DFT results

adsorbate-free Mo(110), one impact of a neutral 25 eV F atom, normal incidence, aimed 0.1 Å from the topmost Mo atom, impact parameters 0.10 Å to top-layer Mo and 1.47 Å to Mo lying 2.1 Å below the top, slab temperature 0 K, at maximum force on the projectile | RPBE on r2SCAN geometries (remark: not checked against measurements; one trajectory, not a mean) | E<sub>pot</sub> − E<sub>pot</sub>(slab at rest, projectile at ∞) 21.49 eV